First-principles data

Within HSE06 ΔSCF on r2SCAN geometries, a hafnium-for-cadmium substitution in CdTe (charge +2, atom: Cd with 4 Te at 2.81 to 2.98 Å, 4.7 Å from the defect) (remark: such values missed their lab check, which had only other elements) is found to have a ΔEB(Cd 3d) relative to the perfect crystal of 0.60 eV.

A cadmium-for-gallium substitution complexed with an oxygen-for-nitrogen substitution in GaN (charge 0, atom: Cd with 3 N at 2.16 Å and 1 O at 2.28 Å, part of the defect) was studied in r2SCAN ΔSCF (remark: such values missed their lab check, which had only other elements), where its Cd 3d binding energy minus that of cadmium substituting for gallium in charge state -1 equals 0.83 eV, its Cd 3d initial-state CLS vs. Cd_Ga (q = -1) equals 0.75 eV and its Cd 3d XPS shift due to final-state effects (referenced to cadmium substituting for gallium in the -1 charge state) equals 0.08 eV.